Simulation summary

With revTPSS, we obtain for a neutral Zn-site vacancy in Zn2SSe in P-4m2 (cell size N_atoms = 32) (remark: doubtful: the moment doesn't fit the electron count, so bands are partly filled on this k-mesh) a net magnetic moment of the simulation cell (spin only) of 0.870 μ_B and a maximum local spin moment of 0.152 μ_B.
With r2SCAN+rVV10, we obtain for SnCSi in P3m1 a computed bandgap of 0.0 eV.
With PBE+D3(BJ), we obtain for a sheet of WMo2ReS8 in Pm (1 layer) a cleavage energy of 0.6 J/m^2.
With LDA, we obtain for a (100) film of TiNbO4 (thickness ≈ 10 Å, indexed as {110} in the underlying tetragonal cell) (remark: doubtful: a missing or small moment may come from starting with too little spin, or none) an electronic density of states near the Fermi level (within about 0.2 eV) of 0.456 states/eV per atom.
Calculations on a sheet of Ge2P2Te in P-3m1 (2 layers) with PBE+D3(BJ) yield an average nearest-neighbor distance of 2.425 Å, an out-of-plane distance between the outermost atoms of 17.87 Å and an average spacing between neighboring layers of 10.11 Å.
Calculations on Ni substituting for Fe in Heusler Co2FeSi (sublattice concentration 1/8) with PBEsol yield a net magnetic moment of the simulation cell (spin only) of 37.84 μ_B and a maximum local spin moment of 2.756 μ_B.
With MACE-MPA-0 (machine-learned potential), we obtain for In substituting for Cd (next to 6 S) in Cd4S3Te in R-3m (sublattice concentration 1/16) an energy of substitution of 0.1 eV.
With LDA, we obtain for FeIn2O4 in Fd-3m a maximum local spin moment of 3.300 μ_B.